Simulation summary

Crystal & Symmetry & Case & Method & Remark & Result \\
\hline
a-Si3N4 surface bearing 4.3 NH2 groups and 4.3 NH groups per nm² & - & tetrakis(dimethylamido)hafnium adsorbed on a full inhibitor layer of 2,2,6,6-tetramethyl-3,5-heptanedione (enol) (bound by Hthd + NH2* → C11H19O2* + NH3; 1.7 per nm²), less one molecule per cell,, 1.16 nm² cell & transition-state theory on r2SCAN+rVV10 & not checked against measurements; one patch of a glass that a learned potential made; the reference layer relaxed to a lower form; the slab has a lower form; with estimated vibrations & Arrhenius activation energy of molecular desorption (250 °C) 0.94 eV; log10 of the prefactor of molecular desorption in s⁻¹ (250 °C) 19.1; log10 of the rate constant of molecular desorption in s⁻¹ (150 °C) 7.9; log10 of the rate constant of molecular desorption in s⁻¹ (250 °C) 10.1; log10 of the rate constant of molecular desorption in s⁻¹ (350 °C) 11.5 \\
Pca2_1 ZrO2 (101) slab in vacuum (8 cation layers) & - & polar axis c, 1×2 cell, with 1 × (OH⁻ added on the positive face and H⁺ added on the negative face) per 74 Å² cell & PBEsol on r2SCAN+rVV10 geometries & not checked against measurements & energy of the crystal that it was cut from relative to the bulk monoclinic (P21/c) phase 52.3 meV per cation \\
otherwise H-covered Si(110) & - & band of the antisymmetric deformation of GeH3 bonded to Si (2 modes per cell) at the reacting site before the step GeH3* → GeH* + H2(g) (at two bonded surface atoms (Si-GeH3 and Si-H)), 1.3 nm² cell & DFT (PBEsol) & not checked against measurements & infrared intensity (per cell, field normal to the surface) 1.6 km/mol \\
gas-phase dissociative electron attachment e⁻ + Te(SiMe3)F → Te(SiMe3)⁻ + F & - & - & PBE0-D3(BJ)//ωB97X-D3(BJ) & not checked against measurements & thermochemical threshold energy at 0 K 1.20 eV \\
hydrogen-terminated 4H-SiC (0001) with bilayer-height steps & - & reaction SiH2Cl2(g) + H* → SiH2Cl* + HCl(g) (exchange with a surface group; the two bonds swap partners) at a surface C atom at a step's edge, 2.62 nm² cell & transition-state theory on ωB97M-V//r2SCAN+rVV10 & not checked against measurements & log10 of the rate of crossing the barrier in s⁻¹ (from the gas at 1 Torr, per free site, 1100 °C) -8.1; log10 of the rate of crossing the barrier in s⁻¹ (from the gas at 1 Torr, per free site, 1350 °C) -6.2; log10 of the rate of crossing the barrier in s⁻¹ (from the gas at 1 Torr, per free site, 1600 °C) -4.7; log10 of the rate constant of crossing the barrier in s⁻¹ (from the adsorbed state, 1100 °C) 0.8 \\
bare anatase TiO2 (101) slab & - & ligand transfer O* + SO2Cl2 → O-SO2Cl* + Cl*, which hands Cl to a top Ti atom (originally bonded to 5 O), 1.55 nm² cell & r2SCAN+rVV10 & - & Cl-Ti distance at the transition state (a bond that the reaction forms) 3.16 Å; S-O distance at the transition state (a bond that the reaction forms) 1.66 Å; S-Cl distance at the transition state (a bond that the reaction breaks) 2.30 Å; lower bound on the transition state's imaginary frequency 82 cm-1 \\
monoclinic InGaZnO4 & P2/m & Va_{O}-Va_{O}, with its cations ordered, on the O site with 3 In + 1 Zn neighbours at a mean 2.12 Å and the O site with 3 In + 1 Zn neighbours at a mean 2.12 Å, net spin 1 μB at charge +1 and 0 μB at charge 0, in a metastable form at charge 0 & DD-r2SCAN & one charge is never the lowest (negative U) & transition level above valence band (+1/0) 3.72 eV; transition level below conduction band (+1/0) 0.36 eV \\
Mo (110), bare & - & reaction [C6H5N]H* + MoO2Br2 → [C6H5N]MoO2Br* + HBr at a full inhibitor layer of aniline (bound by aniline → C6H6N* + ½ H2; 2.6 per nm²), 1.54 nm² cell & optB88-vdW//r2SCAN+rVV10 & not checked against measurements & transition-state energy (relative to the separated reactants) 0.39 eV; activation barrier (from the adsorbed state) 1.43 eV; reaction energy (from the separated reactants to the adsorbed products) -0.38 eV; reaction energy (from the separated reactants to the separated products) 0.05 eV \\
bond-breaking step that turns adsorbed CH3N(CH2)CH3 into adsorbed CH3N(CH)CH3 plus hydrogen adatom on Al/Co-terminated CoAl(110) & - & - & optB88-vdW//rev-vdW-DF2 & the same calculation in rev-vdW-DF2 missed its lab check & activation barrier from the adsorbed reactant 0.26 eV \\
amorphous Al2O3 with 7.2 OH per nm² & - & RuO4 adsorbed, 1.11 nm² cell, gas at 10 Pa & transition-state theory on optB88-vdW//r2SCAN+rVV10 & not checked against measurements; includes a surface proton's move; one patch of a glass that a learned potential made; the slab has a lower form & log10 of the equilibrium fractional coverage by the intact molecule, ignoring reactions (250 °C) -4.4 \\
clean TiN(100) surface & - & reaction SiH3(nBu) → SiH2(nBu)* + H* (SiH3(nBu) = butylsilane), 1.16 nm² cell, gas at 10 Pa & transition-state theory on optB88-vdW//r2SCAN+rVV10 & r2SCAN+rVV10 missed its lab check on sticking probabilities & Arrhenius activation energy of the reaction from the adsorbed state (250 °C) 0.86 eV; log10 of the rate constant of the reaction from the adsorbed state in s⁻¹ (250 °C) 6.1; log10 of the reverse rate constant in s⁻¹ (250 °C) 9.0; log10 of the reaction probability per collision (250 °C) -4.2 \\
Sn-doped GaAs (F-43m, 8.1×10²⁰ cm⁻³, 3.7% of Ga sites substituted) & - & periodic array of neutral dopants, at the undoped r2SCAN lattice, no spin-orbit coupling & HSE06 on r2SCAN geometries & this method missed its lab check & calculated change in the band gap (undoped host with as many electrons in jellium) -0.040 eV \\
reaction CF3CH2I(g) → CF3CH2(g) + I(g) & - & parent molecule: 1,1,1-trifluoro-2-iodoethane & B2GP-PLYP-D3(BJ)//ωB97X-D3(BJ) & not checked against measurements & bond dissociation energy at 0 K 2.24 eV \\
O vacancy holding one H in amorphous In-Zn oxide (In:Zn = 2:1) & - & charge 0, with H bonded to In at 1.90 Å, In at 2.00 Å, and 2.80 Å from the nearest O & r2SCAN meta-GGA & a learned potential made the glass & Bader charge of H -0.42 e \\
CH3N(CH2)CH2CH(CH3)O* → CH3N(CH)CH2CH(CH3)O* + H* on Ni(111) & - & - & harmonic transition-state theory on optB88-vdW//rev-vdW-DF2 & the same calculation in rev-vdW-DF2 missed its lab check on barriers & log10 of the forward rate constant in s⁻¹ (200 °C) 6.9; log10 of the forward rate constant in s⁻¹ (300 °C) 8.0; log10 of the forward rate constant in s⁻¹ (400 °C) 8.8; log10 of the backward rate constant in s⁻¹ (300 °C, per site at unit coverages) 6.3 \\
regular Si-O bond near the a-La2O3/a-SiO2 interface & - & 2.7 Å into the amorphous SiO2 from interface 1, total charge 0, reaction: Si-O + H2O → Si-OH + H-O & HSE06 hybrid DFT & one path at one site in one model; not checked against measurements & energy of the initial state relative to the neutral site alone and H2O in the gas 0.95 eV; energy of the final state relative to the neutral site alone and H2O in the gas -0.75 eV \\